DFT results

formula, space group, system, theory, remark, anisotropic component (A∥ − A_iso)/2 of the ⁹¹Zr hyperfine tensor [MHz]
monoclinic zirconia, No. 14, "Mo_{Zr} defect, charge -1, spin 3/2, about C1 symmetry, nucleus: Zr with 7 O at 2.06 to 2.27 Å, 3.18 Å from the atom with the most spin", DD-PBE0 on HSE06 geometries, hardly checked against measurements for such a metal; the isotropic part lacks core polarization, -0.26
HZO (HfZrO₄), No. 7, "Y_{Zr}-Y_{Zr} associate, polar orthorhombic phase, Hf and Zr in alternate (001) planes, charge -1, spin 1/2, about C1 symmetry, nucleus: Zr with 7 O at 1.98 to 2.27 Å, 3.09 Å from the atom with the most spin", PBEsol on HSE06 geometries, this charge is never the stable one; the isotropic part lacks core polarization, -0.41
zirconium silicate (ZrSiO₄), No. 141, "Hᵢ-Hᵢ associate, charge -1, spin 1/2, about C1 symmetry, nucleus: Zr with 8 O at 2.19 to 2.33 Å and 1 H at 2.31 Å, with the most spin", HSE06, "hardly checked against measurements for such a metal; this charge is never the stable one; the orbital term is left out, and may be large; the isotropic part lacks core polarization", 22.2